Simulation summary

AuCuSn2 [Pmma] by PBEsol -> ΔHf -0.12 eV atom⁻¹